## Pb3SnSeSTe2 (Cm, No. 8)
Hartree-Fock results
remark: doubtful: it includes the strain energy of another functional's geometry
ΔE relative to the Pm ordered structure (40% unlike pairs): 2.456 meV per atom